cubic In2Mg6N in Fm-3m, neutral indium-site vacancy, 72-atom cell, from the pure elements by HSE06 (remark: doubtful: it includes the strain energy of another functional's geometry) -> formation energy 0.65 eV
(100) monoclinic AlGa2As3 surface in C2, 18.0 Å film by r²SCAN -> computed band gap 1.25 eV